First-principles data

triclinic NbO$_8$TaY$_2$ [P1, No. 1] was studied in DD-PBE0, where its theoretical widest gap near the Fermi level equals 5.829 eV and its theoretical gap between filled and empty levels equals 5.829 eV.